Computed values

Compound; Theory; new W–I bond length in the first product [Å]; Mayer bond order of the new W-I bond in the first product; Hirshfeld partial charge on the W atom of the first product [e]; H-Cl bond length in the second product (bond formed by the reaction) [Å]; H–Cl Mayer bond order in the second product (new bond)
gas-phase reaction WCl2I3 + HI → WClI4 + HCl; ωB97X-D3(BJ); 2.61; 1.19; 0.29; 1.28; 0.99